Calculated properties

[RPBE] Si_1 on Co(0001): minimum adatom–Co distance at the TS of the lowest-barrier hop = 2.21 Å, height above the topmost atom of the clean surface at the saddle point of the lowest-barrier hop = 1.74 Å, q_Bader(TS), lowest-barrier hop = 0.27 e, absolute value of the Hirshfeld-projected spin moment on the adatom, easiest-hop TS = 0.13 μ_B
[r²SCAN+rVV10] single Ru adatom on bare CoSi2(111), ending in a Si-Co-Si trilayer (remark: functionals disagree on its spin): minimum adatom–Co distance at the TS of the lowest-barrier hop = 2.27 Å, height above the topmost atom of the clean surface at the saddle point of the lowest-barrier hop = 1.42 Å, q_Bader(TS), lowest-barrier hop = -0.15 e, absolute value of the Hirshfeld-projected spin moment on the adatom, easiest-hop TS = 2.11 μ_B
[GGA-PBEsol] isolated Mo adatom on a pseudomorphic Co monolayer on Cu(100) (remark: the adatom is metastable, as it's lower once it enters or rearranges the surface; the added element's arrangement is assumed): nearest-neighbor Co distance at the lowest-energy site = 2.25 Å, vertical distance above the outermost atom of the clean surface, at the minimum-energy site = 1.18 Å, Bader charge at the most stable site = 0.41 e, abs(m_s) of the adatom from Hirshfeld partitioning, lowest-energy adsorption site = 0.61 μ_B